Calculated properties

With PBEsol+DMFT, we obtain for CrPd6Rh (P4/mmm, tetragonal) (biaxial ε_∥ = -1%, (110) plane) a largest persistent d-electron local moment in the paramagnet of 4.118 Bohr magnetons and a largest equal-time local magnetic moment of any d shell of 4.245 Bohr magnetons.